First-principles data

- ZnRh2O4 (space group Fd-3m), (311) surface: r2SCAN meta-GGA surface energy 1.87 J/m2
- AgAl$_{27}$Sn$_{14}$Te$_{14}$ (space group P1), gap: own, wavelength: 1310, thickness: 500: r2SCAN with independent particles and HSEsol's gap, at long wavelengths long-wave refractive index by independent particles 3.42, long-wave birefringence by independent particles 0.127
- copper dichloride (CuCl$_2$) (space group Pnnm), (110) surface: HSE06, as a correction to r2SCAN+rVV10 ionisation energy by HSE06 8.29 eV, electron affinity by HSE06 at the most stable face 5.41 eV
- FeAl8(AsO4)9 (space group C2): r2SCAN+U (remark: the magnetic order is undecided) largest atomic moment 3.83 μB, magnetisation 0.08 T, lead of parallel spins over the best other order 0.0 meV per magnetic atom
- Cs$_9$K$_3$Mn$_2$W$_4$O$_{24}$ (space group P$\bar{1}$): r2SCAN+U density 4.69 g/cm³, energy above competing phases 4 meV/atom
- thallous tungstate (Tl$_2$WO$_4$) (space group P2$_1$2$_1$2$_1$): r2SCAN+rVV10 formation energy -1.75 eV/atom [experiment: Tl2WO4 (phase not stated): formation enthalpy = -1159 kJ/mol (298 K)]
- CdZn$_2$Sn$_3$N$_6$(114) surface (space group I$\bar{4}$2d): r2SCAN+rVV10 (remark: may be polar) surface energy 1.90 J/m2
- Zn$_{14}$InGa$_3$O$_{20}$ (space group Cmc2$_1$): r2SCAN meta-GGA volume 11.7 Å³/atom
- ZrTiSi$_4$ (space group Amm2): r2SCAN meta-GGA volume 15.5 Å³/atom
- Zr$_2$TeO$_6$ (space group P2$_1$/c): TASK calculated excess of the least direct gap over the band gap in TASK 0.21 eV
- BaSrAl2Ge2N6 (space group Pmc21), (110) surface, against: GaN: band alignment (HSE06, as a correction to r2SCAN) (remark: about 0.9 eV less on a face of like energy) barrier for electrons from GaN by HSE06 3.42 eV
- TlPrS2 (space group R-3m), (0001) surface: the study of adsorption in HSE06+D4 (starting from r2SCAN+rVV10's structures) adsorption energy of CO by HSE06+D4 -0.28 eV
- Ti$_{10}$Si$_3$B$_{17}$ (space group P$\bar{3}$m1): r2SCAN meta-GGA volume 9.6 Å³/atom
- GdTiNbO6 (space group P21/c): HSE06 hybrid DFT calculated least direct gap 4.94 eV
- Sr$_6$CaZr(BO$_3$)$_6$ (space group R$\bar{3}$): r2SCAN+rVV10 density 4.18 g/cm³, energy above competing phases -1 meV/atom, cohesive energy 6.58 eV/atom
- SrCaHf2O6 (space group R3): evGW0 from r2SCAN least direct gap by evGW0 7.09 eV
- cobalt monoboride (CoB) (space group Pnma): r2SCAN meta-GGA shear modulus 165 GPa, Young's modulus 424 GPa
- B$_{14}$As$_3$P$_{11}$ (space group R3m): r2SCAN+rVV10 volume 12.0 Å³/atom
- KNaSbAsF10 (space group P-1): r2SCAN+rVV10 magnetic moment 0.00 μB/atom
- LiSrGaN$_2$ (space group P2$_1$/c): r2SCAN meta-GGA density 4.88 g/cm³, energy above competing phases 11 meV/atom, cohesive energy 3.90 eV/atom [experiment: LiSrGaN2 (monoclinic): density = 4.914 g/cm³ (173 K, calculated from X-ray cell)]
- Ca$_2$Zr$_4$Ru$_3$O$_2$ (space group I4/mmm): r2SCAN meta-GGA density 7.08 g/cm³, energy above competing phases 144 meV/atom, cohesive energy 6.10 eV/atom, states at Fermi level 0.22 per eV per atom
- Na2Mg2NiGa4Al18Ti2O41 (space group Cm): r2SCAN meta-GGA largest atomic moment 1.62 μB, magnetisation 0.00 T, lead of parallel spins over the best other order -3 meV per magnetic atom
- BeZr$_2$SiTe$_2$ (space group P$\bar{4}$m2): r2SCAN meta-GGA formation energy -0.57 eV/atom
- Y3ScO4(O2)2 (space group C2/m): r2SCAN+rVV10 magnetic moment 0.00 μB/atom